Calculated properties

Pt₂S₂SeTe(010) slab (space group Cm), 3.8 Å film by GGA-PBE => ionization energy 4.8 eV